Calculated properties

HSE06 on r²SCAN geometries run on amorphous InGaZnO_x (In/Ga/Zn molar ratio 1/4/1), O atom (bonded to 2 In and 2 Ga; 3.84 Å from the defect) at interstitial H (charge +1; as a hydroxyl; nearest metals Ga at 2.3 Å, Zn at 2.3 Å, Ga at 2.4 Å, Ga at 2.5 Å and In at 2.8 Å) (remark: such values missed their lab check; a learned potential made the glass) finished: ¹⁷O NMR quadrupolar coupling parameter C_Q = 2.52 MHz
HSE06 run on oxygen vacancy close to the interface between nitrided SiO2 and Si(001), 1.1 Å from interface 1 in a-SiO2, coordinated by 2 Si (remark: one site in one model; this method missed its lab check) finished: isotropic Si-29 hyperfine coupling constant of the atom with the largest spin density, charge state +1 = -1068.3 MHz
r2SCAN run on Zn4SeS3 [P-43m], Br replacing Se, chemically ordered alloy finished: net atomic charge of Br from Bader analysis, defect charge state +1 = -0.56 e
transition-state theory on HSE06-D3(BJ)//r²SCAN+rVV10 run on hydroxylated α-cristobalite SiO2(101) with 4.9 single silanols per nm², reaction O-Hf(C5H5)2Me* + H2O → O-Hf(C5H5)2(OH)* + CH4 (co-reactant's ligand exchange; following O-H* + HfCp2Me2 → O-Hf(C5H5)2Me* + CH4; the grafted Hf is bonded to one O of the surface), slab model with a 1.63 nm² lateral cell (remark: r2SCAN+rVV10 missed its lab check on barriers; the saddle may be that of another motion) finished: log10(rate/s⁻¹) per free site from the gas at 1 Torr, 100 °C = -4.8, log10(rate/s⁻¹) per free site from the gas at 1 Torr, 200 °C = -3.4, log10(rate/s⁻¹) per free site from the gas at 1 Torr, 300 °C = -2.4, log10(rate/s⁻¹) per free site from the gas at 1 Torr, 400 °C = -1.8, log10 of the rate coefficient in s⁻¹ for crossing the barrier out of the adsorbed state at 100 °C = -1.7, log10 of the rate coefficient in s⁻¹ for crossing the barrier out of the adsorbed state at 200 °C = 1.4
HISS run on vacancy on the C site near the SiO2-on-4H-SiC(1-100) interface, 4H-SiC, 0.2 Å in from interface 1, bonding 1 O + 3 Si (remark: one site in one model; the defect moves or rebonds away from this site; its rebonding leaves an atom further out short of a bond; not converged with the cell's size; the same calculation in HSE06 missed its lab check) finished: effective Hubbard correlation energy U of the defect at charge -1 = -0.03 eV
r2SCAN run on NbC [Fm-3m], in tension along [110], other stresses relaxed (remark: past the first instability in r2SCAN) finished: σ_true (tension, ε = 25%) = 52.5 GPa, σ_true (tension, ε = 27.5%) = 54.7 GPa, σ_true (tension, ε = 30%) = 56.5 GPa, σ_true (tension, ε = 32.5%) = 57.8 GPa, σ_true (tension, ε = 35%) = 58.8 GPa, σ_true (tension, ε = 37.5%) = 59.5 GPa
binary-encounter-Bethe (BEB) theory on G0W0 levels//ωB97X-D3(BJ) run on gaseous C2H5Cl, name: chloroethane (remark: not checked against measurements) finished: rate coefficient for ionization by electron impact (Maxwell–Boltzmann distribution, k_BT_e = 2 eV) = 1.5e-16 m³/s, rate coefficient for ionization by electron impact (Maxwell–Boltzmann distribution, k_BT_e = 3 eV) = 1.5e-15 m³/s, rate coefficient for ionization by electron impact (Maxwell–Boltzmann distribution, k_BT_e = 5 eV) = 1.1e-14 m³/s, rate coefficient for ionization by electron impact (Maxwell–Boltzmann distribution, k_BT_e = 10 eV) = 6.3e-14 m³/s
DD-PBE0 on HSE06 geometries run on 4H-silicon carbide, complex of S replacing C and B replacing Si, 4H polytype, charge 0, spin 1/2, on the hexagonal site of C and the hexagonal site of Si, about Cs symmetry, nucleus: S with 1 B at 2.09 Å and 3 Si at 2.18 to 2.23 Å, part of the defect, 2.23 Å from the atom with the most spin (remark: the cell is far too small for this state; sensitive to the k-mesh; the isotropic part lacks core polarization) finished: ³³S Fermi contact hyperfine coupling = 52.0 MHz, dipolar part T of the ³³S hyperfine tensor (A∥ = A_iso + 2T) = 1.61 MHz
LAK on r²SCAN geometries run on C_N-doped cubic BN (F-43m) at 1.56% N-site occupancy (1.3×10^21 cm^-3), ordered neutral dopants, r2SCAN lattice parameters of the pristine host, site symmetry 3m, spin-orbit coupling neglected (remark: not checked against measurements; another form is close in energy, and other methods may prefer it) finished: calculated centre of gravity of the minority-spin impurity band in the band gap above the top of the valence band = 0.58 eV, calculated bottom of the dopant-induced minority-spin band in the bandgap, referenced to the top of the valence band = 0.30 eV, calculated top of the minority-spin in-gap impurity band relative to the VBM = 0.82 eV, occupancy of the minority-spin in-gap impurity band = 0.0 %, percentage carbon character of the dopant-induced in-gap band in the minority spin channel = 25 %, total projected weight on C's neighbors of the in-gap impurity states in the minority spin channel = 20 %
r²SCAN + T-matrix and Boltzmann transport run on indium gallium zinc oxide [R3m], V_O, ordered model, O site with 1 Ga and 3 Zn neighbors, q = +2, defect density 1e20 cm⁻³, without phonon-carrier scattering (remark: this method missed its lab check on dopants that give free carriers; the defect's scattering is probably a little low; the real, disordered material conducts heat much less well; a lower structure may have been missed; this charge state may not be the stable one) finished: lattice contribution to the thermal conductivity in the c direction at 300 K = 13.9 W/m·K
r2SCAN run on pentatitanium trisilicide [P63/mcm], Ca diffusion via vacancies, substituting for Ti, as a complex with a vacant Ti site finished: transition-state calcium magnetic moment = 0 μ_B, relaxation volume at the saddle point = 14.4 Å^3, nearest calcium-silicon distance at the transition state = 2.69 Å, nearest calcium-titanium distance at the transition state = 3.06 Å
PBEsol ΔSCF on r²SCAN+rVV10 geometries run on hydroxylated monoclinic HfO2(-111), with 2.3 terminal OH and 2.3 bridging OH per nm², N atom (in C7H11NZr; bonded to 2 C and Zr, and to Hf of the surface) of the adsorbed product of the step O-H* + O-Zr(C5H5)(NMe2)2* → (O)2Zr(C5H5)(NMe2)* + HNMe2 (earlier: ZrCp(NMe2)3 binds at O-H and loses NMe2 as HNMe2), coverage 0.76 per nm² (remark: not checked against measurements; the product may have lower forms) finished: shift in N 1s binding energy from N bonded to 2 C and Zr in gas-phase ZrCp(NMe2)3 (mean over 3 atoms) = 0.19 eV
HSE06 run on HfZrO4 [Pc], Cr on Hf's site, polar orthorhombic phase, Hf and Zr in alternate (001) planes, charge 0, spin 1, about C1 symmetry, nucleus: O with 1 Cr at 1.87 Å and 2 Zr at 2.08 to 2.21 Å, 1.87 Å from the atom with the most spin finished: spin-up minus spin-down p occupation in the atom's PAW sphere = -0.023 electrons
r²SCAN+rVV10 run on hydroxyl-covered β-Ga2O3(010) surface bearing 5.8 terminal and 5.8 bridging OH groups nm⁻², reaction O-SnMe(NMe2)2* + H2O → O-SnMe(NMe2)(OH)* + HNMe2 (co-reactant's ligand exchange; following O-H* + SnMe(NMe2)3 → O-SnMe(NMe2)2* + HNMe2; the grafted Sn is bonded to one O and one OH of the surface), slab model with a 1.37 nm² lateral cell (remark: not checked against measurements; includes a rearrangement after desorption) finished: E_des of the gaseous product = -0.16 eV
HSE06 on r²SCAN geometries run on amorphous In-Ga-Zn oxide (In:Ga:Zn = 2:3:1), O atom (bonded to 2 In and 2 Ga; to 1 In, 1 Ga and 1 Zn without the defect; 2.94 Å from the defect) at an O vacancy with one H 3.4 Å away (charge -1; as H on metal; the missing O was bonded to 2 In, 1 Ga and 1 Zn; the metals nearest to the vacant site are In at 1.5 Å, In at 1.8 Å, In at 2.6 Å, In at 2.8 Å and Ga at 3.4 Å) (remark: such values missed their lab check; a learned potential made the glass; metals trap two of the electrons, and in HSE06 such forms are almost never as stable as charge +1) finished: ¹⁷O NMR quadrupolar coupling parameter C_Q = 3.85 MHz
HSE06 on r²SCAN+rVV10 geometries run on polar o-HfO2 co-doped on the cation sublattice with Mg (6.25%) and Mo (6.25%), zero stress, single Hf28Mg2Mo2O64 SQS, homogeneous polarization switching via Pbcm, O ions crossing the cation planes finished: calculated band gap Eg (at the transition state) = 3.11 eV